DFT results

crystal, symmetry, system, theory, remark, result
Au6 Ba1 Ge1, R-3m, "(11-20) slab, 10.2 Å film", DFT-HSE06, -, mean density of states in a window of roughly ±0.2 eV centred on EF 0.206 states/eV per atom
Co1 Ir1 Ni1 Rh1, R3m, -, MACE-MPA-0 (machine-learned potential), -, lowest q = 0 optical phonon frequency ν_opt (minus sign if imaginary) 84.60 cm^-1
Ba8Mg, I4/mmm, "(101) surface, 9.0 Å film", BEEF-vdW, -, mean density of states in a window of roughly ±0.2 eV centred on EF 1.823 states/eV per atom
L12-ordered Fe3Pt, -, "vanadium-for-iron substitution, 1 in 24", mBEEF, doubtful, mean density of states in a window of roughly ±0.4 eV centred on EF 0.839 states/eV per atom; electron spin polarization in an energy window around EF -67.51 %; total spin moment ms of the cell 66.28 Bohr magnetons; largest on-site spin moment 2.955 Bohr magnetons